{"compound": "K2NaNbO4(100)", "space_group": "I-4", "system": "11.4 Å film", "method": "PBEsol", "γ_surf [J/m2]": 0.38}
{"compound": "RhNi(100)", "space_group": "I41/amd", "system": "3.6 Å film", "method": "r2SCAN+SOC", "remark": "doubtful: it includes the strain energy of another functional's geometry", "γ_surf [J/m2]": 2.33}
{"compound": "Nb4Ru5Ir", "space_group": "P-1", "system": "(100) surface, 8.9 Å film", "method": "WC", "remark": "doubtful: it includes the strain energy of another functional's geometry", "γ_surf [J/m2]": 2.59}
{"compound": "FeRhPdZn", "space_group": "F-43m", "system": "(110) surface, 6.3 Å film", "method": "MACE-MPA-0 (machine-learned potential)", "γ_surf [J/m2]": 1.49}
{"compound": "SrZnGa2Sn(100)", "space_group": "Imm2", "system": "6.7 Å film", "method": "rMS-RPBEl", "remark": "doubtful: it includes the strain energy of another functional's geometry", "γ_surf [J/m2]": 0.58}
{"compound": "GdLuO3", "space_group": "Pnma", "system": "(001) surface, 8.4 Å film", "method": "MACE-MPA-0 (machine-learned potential)", "γ_surf [J/m2]": 1.36}
{"compound": "Ta3AsP2(11-20)", "space_group": "P-6m2", "system": "6.6 Å film", "method": "r²SCAN", "γ_surf [J/m2]": 2.42}
{"compound": "Al2GeS", "space_group": "I-42d", "system": "(110) surface, 3.9 Å film", "method": "WC", "remark": "doubtful: it includes the strain energy of another functional's geometry", "γ_surf [J/m2]": 0.57}
{"compound": "YZrGe(100)", "space_group": "P4/nmm", "system": "4.1 Å film", "method": "PET-MAD-S 1.6 (machine-learned potential)", "γ_surf [J/m2]": 1.50}
{"compound": "Pt2Sn3(10-11)", "space_group": "R-3c", "system": "5.6 Å film", "method": "PBEsol", "γ_surf [J/m2]": 0.76}
{"compound": "W3Mo4(110)", "space_group": "C2/m", "system": "12.9 Å film", "method": "EAM (force field)", "γ_surf [J/m2]": 2.54}
{"compound": "Au3Sb2(11-20)", "space_group": "R-3m", "system": "4.0 Å film", "method": "r²SCAN", "γ_surf [J/m2]": 0.71}